* gaseous SbCl2(SH), name: dichloro(sulfanyl)antimony: binary-encounter-Bethe (BEB) theory on G0W0 levels//ωB97X-D3(BJ) (remark: not checked against measurements) total electron-impact ionization cross section at 12 eV 0.623 Å², total electron-impact ionization cross section at 15 eV 2.98 Å², total electron-impact ionization cross section at 20 eV 6.97 Å², total electron-impact ionization cross section at 30 eV 11.9 Å², total electron-impact ionization cross section at 50 eV 15.3 Å², total electron-impact ionization cross section at 70 eV 15.5 Å²
* gaseous Sb(OMe)3, name: trimethoxoantimony: binary-encounter-Bethe (BEB) theory on G0W0 levels//ωB97X-D3(BJ) (remark: not checked against measurements) total electron-impact ionization cross section at 12 eV 0.632 Å², total electron-impact ionization cross section at 15 eV 2.29 Å², total electron-impact ionization cross section at 20 eV 6.21 Å², total electron-impact ionization cross section at 30 eV 12.1 Å², total electron-impact ionization cross section at 50 eV 17.3 Å², total electron-impact ionization cross section at 70 eV 18.6 Å²